{"formula": "FeTi₂O₅", "sg": "P1̄, No. 2", "case": "sulfur-for-oxygen substitution (S_O) (next to 2 Fe and 2 Ti), 1 of 20 replaced", "xc": "CAM-B3LYP", "remark": "doubtful", "calculated widest gap near the Fermi level [eV]": 4.903}
{"formula": "Au₅Cu", "sg": "P6̄2m, No. 189", "case": "neutral vacancy on the copper sublattice (V_Cu), simulation box of 36 atoms", "xc": "hybrid DFT (HSE06)", "density of states within about 0.4 eV of the Fermi level [states/eV per atom]": 0.278}
{"formula": "ferroelectric LiNbO₃", "xc": "mTASK", "calculated widest gap near the Fermi level [eV]": 4.649, "calculated gap between filled and empty levels [eV]": 4.649, "experimental value": "band gap 4.0 eV (trigonal)"}
{"formula": "Ti2Si3C5", "sg": "Cm", "xc": "DFT (r2SCAN)", "mean distance from Ti to its 4 nearest neighbours [Å]": 2.030}
{"formula": "Mn₅NiS₈", "sg": "I4̄m2, No. 119", "case": "zinc-for-manganese substitution (Zn_Mn) (4-fold site), 1 of 10 replaced", "xc": "HISS", "net spin moment of the cell [μB]": 23, "largest spin moment on one atom [μB]": 4.052}
{"formula": "BaIn₄Ge₂", "sg": "P4₂/mnm, No. 136", "xc": "DFT-PBEsol", "volume [Å³ per atom]": 26.2}
{"formula": "V3Co7", "sg": "C2/m", "xc": "PBEsol+DMFT", "calculated band gap [eV]": 0.00}
{"formula": "C40 TaSi2", "sg": "P6422", "case": "La substituting for Ta, 1 in 18", "xc": "vdW-DF-cx", "density of states within about 0.4 eV of the Fermi level [states/eV per atom]": 0.296}